{"formula": "rhombohedral Hg6ZnTe7", "sg": "R3m, no. 160", "xc": "BEEF-vdW", "remark": "doubtful: it includes the strain energy of another functional's geometry", "ΔEf [eV per atom]": -0.1}
{"formula": "tetragonal TiTe3", "sg": "P4/mmm, no. 123", "case": "(110)-plane biaxial strain: +1%", "xc": "vdW-DF2", "near-Fermi-level density of states (DOS, window half-width ≈ 0.2 eV) [states/eV per atom]": 0.752, "average Fermi velocity [10⁵ m/s]": 5.319, "DOS spin polarization near EF [%]": 60.69, "largest local magnetic moment (spin contribution) [μ_B]": 1.962}